First-principles data

r²SCAN gives the (0001) surface of Co2Pt3Ni (P-3m1) (12.9 Å film) a mean NN distance of 2.569 angstrom, a z_max − z_min of the slab's atomic positions of 10.72 angstrom and a shortest interatomic distance of 2.522 angstrom.
r²SCAN+D4 gives orthorhombic As1 La4 P1 Te2 (Pmm2) a density of electronic states g(E) within roughly 0.4 eV on either side of the Fermi level of 0.409 states/eV per atom.
PBEsol+DMFT gives the (110) facet of cubic Al1 Co1 Pd1 Sc1 (F4̄3m) (8.7 Å film) a max. long-lived d moment (PM state) of 0.342 μB, a maximum instantaneous local moment of a d shell of 1.442 μB and a quasiparticle mass enhancement of 1.339.
PET-OMat-S (machine-learned potential) predicts that triclinic Ag5 Al9 Ca6 Pd1 (P1̄) (middle pair) has a pair binding energy (negative = bound) of -0.045 eV.
GGA-PBEsol predicts that a neutral Cu vacancy in tetragonal Cu1 In1 Sn2 (P4/mmm) (32-atom cell, from the pure elements) has a defect formation energy of -0.21 eV.
HSE gives a neutral B interstitial defect in tetragonal Au1 Co2 Se4 (I4₁/amd) (28-atom cell) a density of electronic states g(E) within roughly 0.4 eV on either side of the Fermi level of 0.185 states/eV per atom.
r²SCAN+SOC gives a Na substitutional on Ag in cubic Ag1 Pd2 Te4 (Fd3̄m) (1 in 8) (remark: doubtful: it includes the strain energy of another functional's geometry) a substitution energy E_sub of -0.83 eV.
MS-PBEl gives a B substitutional on C (4-fold site) in rhombohedral Al2 C5 Si2 Zr2 (R3̄m) (1 in 15) a substitution energy E_sub of 1.67 eV.
r²SCAN predicts that monoclinic Ca2 Mo1 O6 Sc1 (C2/m) has a density of electronic states g(E) within roughly 0.4 eV on either side of the Fermi level of 0.216 states/eV per atom, a spin polarization near the Fermi level of 91.81 %, an isotropic shear modulus μ (Hill approximation) of 77.58 GPa, an E_Hill of 201.4 GPa, a largest local spin magnetic moment μ_spin of 0.603 μB and a VRH Poisson's ratio of 0.298.
r²SCAN+SOC gives the (112̄0) facet of hexagonal Pd1 Sn1 (P6₃/mmc) (6.1 Å film) a density of electronic states g(E) within roughly 0.2 eV on either side of the Fermi level of 0.455 states/eV per atom.
BLYP predicts that a Sn substitutional on P in chalcopyrite magnesium germanium diphosphide (1 in 16) has a total spin moment ms of the cell of 0.998 μB and a largest local spin magnetic moment μ_spin of 0.387 μB.
GGA-PBEsol gives a neutral Cu vacancy (8-fold site) in orthorhombic Cu3 Sr5 (Fmmm) (32-atom cell) (remark: doubtful: it relaxed to a cell whose proportions differ from the given one's by over 8%) a density of electronic states g(E) within roughly 0.4 eV on either side of the Fermi level of 0.738 states/eV per atom.